## In2Sc3N5 (space group No. 139)
revPBE results
electron effective mass: 0.31 m_0

## AlBNAs (space group No. 187), at 3 GPa
PBE+D3 results
theoretical band-gap energy: 0.00 eV